r²SCAN run on YScGa₄ (Immm) finished: density of electronic states at ε_F = 0.40 per eV per atom
r²SCAN run on potassium dithionate (P321) finished: hole effective mass along [001] = 1.0 m₀
r²SCAN run on Zr₄CoP (P4/mcc) finished: width of the photon-energy range with hyperbolic dispersion = 0.00 eV, mean imaginary part of the interband dielectric function from 800 to 2500 nm = 48
r²SCAN run on Ag4SF2 (P2/m) finished: mean Ag Bader volume = 18.7 Å^3, mean S Bader volume = 20.4 Å^3, mean F Bader volume = 14.2 Å^3
r2SCAN+rVV10 run on CsCuPSe₃ (P2₁/c) finished: conduction-band density-of-states effective mass = 1.0 m₀, 300 K effective density of conduction-band states N_C = 2.6e+19 per cm³, energy distance from the lowest conduction band to the next = 0.10 eV, effective mass of holes = 1.6 m₀, m_dh* = 1.4 m₀, effective density of states for holes at room temperature = 4.3e+19 per cm³
r2SCAN+rVV10 run on CuGaTe2 (P3m1) finished: minimum Cu–Te interatomic distance = 2.53 Å, minimum Ga–Te interatomic distance = 2.55 Å
r²SCAN run on Zr₆ZnTe₂ (P6̄2m) finished: interband imaginary permittivity ε″ at 0.5 eV = 42, interband imaginary permittivity ε″ at 0.75 eV = 59, interband imaginary permittivity ε″ at 1 eV = 40, interband imaginary permittivity ε″ at 1.25 eV = 40, interband imaginary permittivity ε″ at 1.5 eV = 29, interband imaginary permittivity ε″ at 2 eV = 22
r²SCAN run on Ca2Pd4GaAl3 (P-4m2) finished: abs. cross section per particle volume (small sphere in water, 400–700 nm) = 35 μm²/μm³, abs. cross section per particle volume (small sphere in water, 700–1350 nm) = 3.1 μm²/μm³
r²SCAN run on VP4 (C2/c) finished: cell volume per atom = 16.6 Å3/atom
r²SCAN run on TaW₂Mo₅ (I4/mmm) finished: minimum Mo–Mo interatomic distance = 2.75 Å, minimum Ta–Mo interatomic distance = 2.75 Å, minimum W–Mo interatomic distance = 2.75 Å
r²SCAN run on La2MnC2 (C2/m) finished: cell volume per atom = 18.2 Å3/atom
r2SCAN+rVV10 run on C13H14N2O2S (P21) finished: formation energy = -0.10 eV per atom
r2SCAN+rVV10 run on Ba3ZnGa (Cmcm) finished: interband imaginary permittivity ε″ at 0.5 eV = 51, interband imaginary permittivity ε″ at 0.75 eV = 40, interband imaginary permittivity ε″ at 1 eV = 32, interband imaginary permittivity ε″ at 1.25 eV = 22, interband imaginary permittivity ε″ at 1.5 eV = 16, interband imaginary permittivity ε″ at 2 eV = 14
r2SCAN+rVV10 run on AuAsSe (P2₁/c) finished: electron effective mass m_e* at 2° to [101] = 0.11 m₀, electron effective mass m_e* at 2° to [101̄] = 0.27 m₀, b-axis electron effective mass = 0.44 m₀
r2SCAN with spin–orbit coupling run on ZnH₂C₄O₄ (C2/c) finished: magnitude of the valence-band spin splitting = 0.00 meV, linear-in-k valence-band spin-splitting parameter = 0.00 eV Å, energy separation of the spin-split conduction bands = 0.00 meV, spin-splitting parameter α of the conduction band = 0.00 eV Å
r²SCAN run on HfZr₈ (P6/mmm) finished: cell volume per atom = 23.0 Å3/atom